Calculated properties

With r²SCAN, we obtain for S substituting for Co at the Σ5 (310)[001] symmetric tilt grain boundary in fluorite CoSi2 (1.12 solute atoms per nm²) (remark: a lower structure may exist; a lower, rearranged form isn't counted) a nearest-neighbor S-Si distance (shortest) of 2.26 Å, a nearest-neighbor S-Co distance (shortest) of 2.28 Å, a Q_Bader of solute S of -1.13 e and an extra boundary-normal displacement of the grains compared with the clean boundary (positive = expansion) of 0.02 Å.
Calculations on S in place of Ti at the (131) twin boundary in C54-phase TiSi₂ (areal solute density 2.74 atoms/nm², lattice parameters ordered a < b < c) with r²SCAN (remark: the solute changed the boundary's structure) yield a nearest-neighbor S-Si distance (shortest) of 2.35 Å, a nearest-neighbor S-Ti distance (shortest) of 2.38 Å, a Q_Bader of solute S of -1.17 e and an extra boundary-normal displacement of the grains compared with the clean boundary (positive = expansion) of 0.12 Å.